r²SCAN+D3(BJ) run on monoclinic AgAuAsPO4 (Pm) finished: ΔEf = -0.96 eV atom⁻¹